According to r²SCAN, tetragonal Mo2FeB2 (space group P4/mbm, no. 127) has a computed band gap of 0.00 eV.

At the r²SCAN level, rhombohedral Li2BaMg2SiTe2 (space group R-3m, no. 166) shows an electronic permittivity by r2SCAN of 7.94.

At the r²SCAN level, a monoclinic TaMo7N12(11-4) slab (space group Cm, no. 8) shows a surface energy of 1.97 J/m2.

According to r²SCAN, a neutral vacant Cd site (Va_Cd) in orthorhombic HgCd2ZnO4 (space group Pmn21, no. 31) has a change of the net moment by a vacancy of 0.00 μB.

At the HSE06, as a correction to r2SCAN+rVV10 level, a triclinic Ti(IO3)4(001) slab (space group P-1, no. 2) shows an ionisation energy by HSE06 of 8.61 eV and an electron affinity by HSE06 of 4.86 eV.

At the r²SCAN level, monoclinic PtGe2O6 (space group P21/c, no. 14) shows a magnetic moment of 0.00 μB/atom.

According to HSE06, tetragonal Cu2BeGeS4 (space group I-42m, no. 121) has a computed least direct gap of 1.65 eV and a computed band gap with spin-orbit coupling of 1.54 eV.

According to r2SCAN+rVV10, rhombohedral Th2SiC (space group R-3m, no. 166) has a volume of 23.0 Å³/atom.